Computed values

the reaction Al(iPr-amd)(CH3)* → Al(CH3)* + iPr-amd* on Al-terminated NiAl(100), iPr-amd: N,N'-diisopropylacetamidinate
functional: rev-vdW-DF2
remark: DFT didn't follow the whole path
TS Al···N distance (bond cleavage): 3.07 Å
imaginary frequency of the transition state (magnitude, rigid slab): 72 1/cm
ZPE correction to the forward barrier: -0.04 eV

Al(CH₃)₂ adsorbed on the Al-terminated Al₃Ti(110) surface pre-covered by 15.0 F nm⁻², surface cell area 1.4 nm²
functional: RPBE//rev-vdW-DF2
remark: the same calculation in rev-vdW-DF2 missed its lab check on clean surfaces; the surface itself rearranges; the layer has a lower arrangement that the search missed; may include a further rebuilding of the surface
formation energy E_f with respect to solid aluminum and gaseous CH₄ and H₂: 0.36 eV

amorphous gallium zinc oxide with an atomic Ga:Zn ratio of 5:1, O atom (of a hydroxyl; neighbours Ga at 1.96 Å (which has 4 O), Ga at 2.04 Å (5 O); H at 0.966 Å; 0.97 Å from the defect) at interstitial H (charge -1; as a hydroxyl; nearest metals Ga at 2.5 Å, Zn at 2.5 Å, Ga at 2.6 Å, Ga at 2.7 Å and Ga at 2.9 Å)
functional: DFT (r2SCAN)
remark: not checked against measurements; a learned potential made the glass; metals trap two of the electrons; without the cell's charged background, about 0.2 eV higher per unit of positive charge; with the core hole its sign may differ
initial-state chemical shift of the O 1s binding energy from its mean in the defect-free film: -0.46 eV
initial-state O 1s core-level shift (CLS) from the same atom's binding energy in the pristine structure: 0.52 eV

wurtzite AlN with Sr on 12.5% of the cation sites and Si on 12.5% of the cation sites, stress-free, one quasi-random Al36Sr6Si6N48 cell, uniform polarization reversal through the layered hexagonal structure
functional: DFT (r2SCAN)
remark: not checked against measurements
polarisation switching barrier: 357.8 meV per formula unit
end-point energy difference of the switching path (final minus initial) at fixed dopant arrangement: -11.4 meV per formula unit
Ps along c (ΔP/2): 128.0 μC cm⁻²

LaF₃(0001) facet, ligand transfer F* + TiCl4 → Cl* + TiFCl3, which hands Cl to a top La atom (originally bonded to 9 F; already with 2 Cl in place of as many F), 1.33 nm² surface cell
functional: r²SCAN+rVV10
remark: not checked against measurements
adsorption energy before reaction (negative if bound): -1.26 eV

second intermediate in the aqueous cleavage of the Si-Si bond of SiF3-SiH3 (a cluster model of silicon) by OH⁻ with N(CH3)4⁺, 3 further explicit waters, etchant at 1 mol/L, its parts already together, associative path; at this point: with the bond broken and a new group on the center
functional: ωB97M-V/SMD//B3LYP-D4
IAO-derived charge of the silicon center: 2.11 e
leaving Si atom charge (IAO): -0.30 e
Wiberg bond index of the newly formed Si–O bond: 0.90

TaC (tantalum carbide) [#225], Rh interstitial (Rhᵢ)
functional: RPBE on r²SCAN geometries
remark: not checked against measurements
E_sol(Rh) vs. bulk Rh: 7.99 eV

aqueous oxidation of the Si-Ge bond of SiH-Ge at a corner of a ten-atom cage cut from silicon and capped with H, as on a (111) face, with Si elsewhere (a cluster model of SiGe) by peracetic acid, extra explicit H2O: 3, etchant: 1 mol/L, mechanism: one-step oxidation
functional: PBE0-D3(BJ)/SMD//B3LYP-D4
remark: this method missed its lab check; the change with temperature is unreliable; ωB97M-V's barriers for Ge and SiGe are far above those from measured etch rates
log10 k (Eyring, per bond, k in s⁻¹, 80 °C, 1 M etchant): -4.4

SiH₄* dissociating to SiH₃* + H* on Ru(0001) at 3.1 Me-amd/nm², 1.59 nm² cell, Me-amd: N,N'-dimethylacetamidinate
functional: r²SCAN+rVV10//rev-vdW-DF2
remark: not checked against measurements; an adsorbed state may be short-lived; it may split as it lands
reaction energy at infinite separation of the adsorbed species: -0.73 eV

ordered Hf₀.₅Zr₀.₅O₂ [#7], C–Ti complex (CO–TiHf), ordered alloy, ground-state structure in each charge state
functional: DFT (r2SCAN)
remark: not checked against measurements
min eig(Pij), elastic dipole tensor, q = -2, EF − E_VBM = 0 (positive for expansion): 0.0 eV
intermediate principal double-force moment of the defect (elastic dipole, positive = expansive), charge -2, Fermi level at the top of the valence band: 7.5 eV
most positive principal value of the elastic dipole tensor for charge state -2, Fermi level pinned at the VBM (positive for an expansive defect): 10.3 eV

otherwise H-terminated Si(110), reaction I* + H* → HI(g) (recombinative desorption) at two bonded surface atoms (Si-I and Ge-H), 1.25 nm² supercell
functional: rev-vdW-DF2//r²SCAN+rVV10
remark: r2SCAN+rVV10 missed its lab check on barriers; the saddle may be that of another motion
activation energy Ea: 2.19 eV
backward activation energy from the adsorbed product complex: 0.04 eV
overall kinetic barrier (largest E_later − E_earlier over all pairs of states, counting desorption): 2.46 eV

gas-phase reaction GaH2(SiH3) → GaH + SiH4
functional: transition-state theory on ωB97M(2)//PBE0-D3(BJ)
remark: not checked against measurements
decadic logarithm of k∞ in s⁻¹ at a temperature of 300 °C: -2.0
decadic logarithm of k∞ in s⁻¹ at a temperature of 400 °C: 0.2